Simulation summary

- Al5O12Y3, neutral vacant O site (VO), garnet, neutral charge state: RPA+ on HSE06's orbitals (remark: this method missed its lab check) formation energy relative to ½ O2(g) 7.03 eV